We ran LDA on Vac_S^0 (next to 1 Hf and 2 Zr) in trigonal HfZr3S4Se4 (P3m1) (relative to the pure elements, supercell of 36 atoms) (remark: doubtful: it includes the strain energy of another functional's geometry) and found that its E_form is 3.21 eV.

We ran r²SCAN on Zr2FePd (P4/mmm) and found that its calculated energy band gap is 0.00 eV.

When cubic MgPtPdAl (F-43m) is calculated with mBEEF (remark: doubtful: it includes the strain energy of another functional's geometry), the ΔH_f is -1.05 eV atom⁻¹.

We ran HSE06+D3 on a two-dimensional crystal of monoclinic ZrSnSSe3 (Pm) (2 monolayers) and found that its calculated minimum direct energy gap is 1.683 eV.